compound  space group  system  functional  remark  result
bare Pt(111) surface  -  one impact of a neutral 6.8 eV Xe atom, incident at 30° from the normal, on a line that passes 0.53 Å from Pt at the top and 0.58 Å from Pt 2.3 Å below the top, slab at 0 K  r2SCAN molecular dynamics  one trajectory, not a mean  kinetic energy of the remaining atoms at the end of the simulation (376 fs) 2.38 eV; potential energy change at the end of the simulation (376 fs) 1.20 eV; dissipated energy E_diss from damping that mimics the surrounding solid (end of run, 376 fs) 1.41 eV
InSe2Ta  P-6m2  r²SCAN geometry  LAK  the lattice has imaginary phonons at 295 K in one or more functionals  ballistic conductance per unit area across the (0001) plane 0.220 ×10¹⁵ S/m²; ballistic conductance per unit area across the (10-10) plane 0.369 ×10¹⁵ S/m²; ballistic conductance per unit area across the (11-20) plane 0.367 ×10¹⁵ S/m²; ballistic conductance per unit area across the (10-11) plane 0.372 ×10¹⁵ S/m²
the reaction CoCp(CO)* → Co(Cp)* + CO* on Co/Si-terminated CoSi2(110)  -  -  RPBE//rev-vdW-DF2  this method puts whole depositions too far uphill  reaction energy with each species adsorbed separately -0.25 eV
dissociative electron ionisation of isolated Ge(NH2)2 (products: Ge(NH2), NH2⁺, 2 e⁻)  -  -  CCSD(T)//ωB97X-D3(BJ)  not checked against measurements  thermochemical threshold at 0 K 14.73 eV
amorphous 4:1:1 indium-gallium-zinc oxide  -  In atom (bonded to 6 O and 1 H; to 7 O without the defect; 2.45 Å from the defect) at interstitial H (charge -1; as H on metal; nearest metals In at 1.9 Å, In at 2.2 Å, In at 2.5 Å, In at 2.6 Å and Zn at 3.2 Å)  LAK on r2SCAN geometries  such values missed their lab check, which had only other elements; a learned potential made the glass; usually not the lowest form at this charge; includes a lasting rearrangement of the glass  ¹¹⁵In nuclear quadrupole coupling constant (C_Q) -138 MHz
CW2  P-31m  dissolved Al, element-rich limits at μ_i = μ_i(pure element) or where a vacancy formation energy reaches zero, other compounds neglected  optB86b-vdW on r2SCAN geometries  the same calculation in r2SCAN missed its lab check  equilibrium activation energy Q for diffusion via W vacancies in the W-rich limit, measured from its lowest-energy site 4.28 eV; Q (V_W mechanism, equilibrium, C-rich, from the most stable site) 4.21 eV
GaMe3 adsorbed on amorphous HfO2 with 6.7 OH per nm²  -  coverage 0.84 per nm², intact  r2SCAN+rVV10  one small patch, and a learned potential made the glass  shortest Ga-O bond length between adsorbate and surface 2.05 Å; largest change in Ga–C bond distance upon adsorption 0.046 Å
polycrystalline fcc Ir interconnect line with no liner  -  trench aspect ratio (depth:width) of 2, 295 K, walls fully diffuse, grain size = linewidth  PBEsol + a Boltzmann-Landauer line model  not checked against measurements; some of the line model's inputs missed their lab checks  resistance per unit length for a 8 nm wide trench 1170 Ω/μm; resistance per unit length for a 10 nm wide trench 640 Ω/μm; resistance per unit length for a 15 nm wide trench 220 Ω/μm; resistance per unit length for a 20 nm wide trench 106 Ω/μm; resistance per unit length for a 50 nm wide trench 11.8 Ω/μm